Calculated properties

formula & theory & RA product [fΩ m²] \\
\hline
Σ = 13 (510) molybdenum grain boundary with S in place of the tightly packed Mo atom & LDA (SIESTA, on a learned potential's structure, basis: double-ζ polarised, mesh ang: 28, transmission mesh ang: 130) & 0.9391 \\
Σ5 (210) symmetric tilt grain boundary in copper & LDA (SIESTA, on a learned potential's structure, single-ζ) & 0.1403 \\